compound; space group; functional; remark; result
Ni4Fe4PdS8; F-43m; r2SCAN; -; net magnetization 0.00 μB per atom
YSn; Cmcm; r2SCAN; -; "Y 4d electron count per atom (filled states) 2.1; occupied Y 4d band center relative to the Fermi level -1.88 eV; Sn 5s electron count per atom (filled states) 1.3; occupied Sn 5s band center relative to the Fermi level -7.67 eV; Sn 5p electron count per atom (filled states) 3.0; occupied Sn 5p band center relative to the Fermi level -2.48 eV"
Mg3Pt7; C2/m; r2SCAN; -; "perceptual lightness L* 82; a* (CIELAB colour) 1; CIELAB yellow-blue coordinate b* 1; CIELAB chroma 1"
SrCu2In; R-3m; r2SCAN; -; "Cu 3d electron count per atom (filled states) 9.8; occupied Cu 3d band center relative to the Fermi level -3.06 eV; In 5s electron count per atom (filled states) 1.4; occupied In 5s band center relative to the Fermi level -6.04 eV; In 5p electron count per atom (filled states) 3.2; occupied In 5p band center relative to the Fermi level -2.28 eV"
B2 RhIn; -; r2SCAN; -; "perceptual lightness L* 74; a* (CIELAB colour) 3; CIELAB yellow-blue coordinate b* 5; CIELAB chroma 6"
BiCr2GeO8; Cmmm; r2SCAN+U; -; μ_Cr 2.18 Bohr magnetons
Y6CoAu2; P21/c; r2SCAN; -; calculated E_gap with SO coupling 0.00 eV
Sr2MgAl3Ge4; P-4m2; r2SCAN; -; "electric field gradient (EFG) Vzz at strontium nuclei -0.23 ×10²¹ V/m²; asymmetry parameter η of the Sr EFG tensor 0.69; magnitude of e²qQ/h at the Sr site 1.71 MHz; max. NQR freq. (Sr) 0.273 MHz; electric field gradient (EFG) Vzz at magnesium nuclei -0.17 ×10²¹ V/m²; asymmetry parameter η of the Mg EFG tensor 0.00"
NbPd2Pt3; P21/m; r2SCAN; -; "niobium 4d density of states at the Fermi energy per eV per niobium atom 0.70; palladium 4d density of states at the Fermi energy per eV per palladium atom 0.32; platinum 5d density of states at the Fermi energy per eV per platinum atom 0.48"
Cs2BeS2; P21/c; r2SCAN+rVV10; -; calculated smallest direct band-gap energy Eg,dir 3.41 eV
Ti4NiRh3; P4/mmm; r2SCAN; -; density of states at the Fermi energy 1.17 per eV per atom
Co2MnS4; P4122; r2SCAN; -; "mean net atomic charge of Co from Bader analysis 0.84 e; mean net atomic charge of Mn from Bader analysis 1.32 e; mean net atomic charge of S from Bader analysis -0.75 e"
Ag2Zn(CO3)2; C2/m; r2SCAN shifted to the HSE06 gap; -; "RI (long-wavelength limit) 1.83; ion-clamped dielectric constant 3.36; refractive index at 589 nm 1.86; Δn(λ → ∞) 0.194; birefringence at a wavelength of 589 nm 0.209; Abbe coefficient 41"
AuAmBr6; C2/m; r2SCAN+rVV10 shifted to the HSE06 gap; -; "principal refractive index at 589 nm (axis inclined 38° to c) 2.06; index of refraction at 589 nm along a principal axis tilted 15° from a 2.35; refractive index nb at 589 nm 3.20"
C5H4BrCl2CuN; C2/c; r2SCAN+rVV10 shifted to the HSE06 gap; -; "direct absorption onset at α = 1 μm⁻¹ 3.24 eV; calculated energy difference ΔE (absorption onset minus band gap) 0.13 eV; direct absorption onset at α = 10 μm⁻¹ 4.60 eV; coefficient of direct absorption for 589 nm light 0.00 per μm; ideal solar cell efficiency for a 0.5 μm thick absorber with direct absorption only 1.6 %"
Li2NbO2N; C2/c; r2SCAN; -; "average Bader volume of Li 3.0 Å^3; average Bader volume of Nb 9.3 Å^3; average Bader volume of O 13.8 Å^3; average Bader volume of N 15.0 Å^3"
Ti6C3O2N; C2/m; r2SCAN; metallic, and in good metals electrons carry most of the heat; "B/G ratio 1.47; compressional wave velocity 9.67 km/s; transverse speed of sound 5.77 km/s; Debye sound velocity vD 6.38 km/s; Debye temp. 884 K; κ_min 2.6 W/(m·K)"
Co2FeRhSe6; R3; r2SCAN; -; "plasma energy ħω_p 1.46 eV; Fermi-surface rms average of vF 2.46 ×10⁵ m/s; ρ0λ product 59.1 ×10⁻¹⁶ Ω m²; smallest intraband plasma frequency 1.40 eV; largest principal plasma frequency 1.57 eV; resistivity × MFP along the best axis 56.8 ×10⁻¹⁶ Ω m²"
CsTlMgBr4; P21/m; r2SCAN+rVV10; -; "Cs 5p electron count per atom (filled states) 6.0; Cs 5p-band center vs. VBM (occupied states) -6.85 eV; Tl 6s electron count per atom (filled states) 2.0; Tl 6s-band center vs. VBM (occupied states) -3.37 eV; Tl 6p electron count per atom (filled states) 0.8; Br 4p electron count per atom (filled states) 5.6"
CsFe(CO3)2; R-3; HSE06; -; calculated smallest direct band-gap energy Eg,dir 3.60 eV
AgNiCo4S8; F-43m; HSE06; -; calculated band-gap energy 0.00 eV
C38H28N2O8; P-1; r2SCAN+rVV10; -; "average Bader volume of C 10.3 Å^3; average Bader volume of H 5.6 Å^3; average Bader volume of O 16.9 Å^3; average Bader volume of N 14.3 Å^3"
Li4PbRhO6; C2; r2SCAN; -; "minimum rhodium–oxygen bond distance d_min 1.96 Å; minimum lithium–oxygen bond distance d_min 1.99 Å; minimum lead–oxygen bond distance d_min 2.18 Å"
NaBa2ReN4; P21/m; r2SCAN; -; "magnitude of e²qQ/h at the Re site 236 MHz; max. NQR freq. (Re) 69.2 MHz"